Compound  Symmetry  Method  Remark  Excess enthalpy over a mechanical mixture of Cm Mg₂Ge₂Se₃Te₃ and Cm Mg₂Ge₂S₃Te₃ [meV per atom]
Mg2Ge2SeS2Te3  Cm  PBEsol  doubtful: the cell and its end members may not have kept one structure  29.83